Computed values

crystal, space group, system, method, calculated maximum gap around the Fermi energy [eV], calculated HOMO-LUMO energy gap ΔEHL [eV]
Al4GaP2Sb3, Cm, "Se on the Sb site (Se_Sb) (next to 2 Al and 2 Ga), 1 out of 9", DFT-LDA, 0.560, 0.000